Calculated properties

Compound, Space group, System, Functional, Remark, Result
SrRhNiGa2, I-4m2, -, PET-OMat-S (machine-learned potential), without LO-TO splitting, highest zone-center phonon 248 cm-1
HfCrN, P4/nmm, "Mn substituting for Cr, 1 in 8", r²SCAN, "doubtful: the cells may be in different spin or electronic states, so their differences needn't come from the stated change", density of states within about 0.4 eV of the Fermi level 0.393 states/eV per atom; net spin moment of the cell 1.054 μB
Al3Ru, "P4_2/mnm, no. 136", "B_Al (9-fold site), 1/24 substitution", HSE06, doubtful: it includes the strain energy of another functional's geometry, substitution energy 2.51 eV
MnTiO4, "P2/c, no. 13", "Vac_Ti^{×}, 24-atom simulation cell", HSE06, not the ground state; doubtful, calculated widest gap near the Fermi level 0.956 eV; calculated gap between filled and empty levels 0.956 eV; net spin moment of the cell 8 μB; largest spin moment on one atom 2.663 μB
OsO2BrCl, "Fmm2, no. 42", -, MACE-MPA-0 (machine-learned potential), doubtful: it includes the strain energy of another functional's geometry, formation energy -0.88 eV/atom
GaZr2N, "R3m, no. 160", -, SevenNet-l3i5 (machine-learned potential), -, volume 16.2 Å³/atom
perovskite NiLaO3, "R-3c, no. 167", "vanadium incorporated on the Ni sublattice, 1/8 substitution", HSE06, doubtful, net spin moment of the cell 3 μB; largest spin moment on one atom 1.647 μB
CoNbP (010) surface, "Pnma, no. 62", thickness t = 3.6 Å, vdW-DF-cx, doubtful: it includes the strain energy of another functional's geometry, surface energy 2.95 J/m2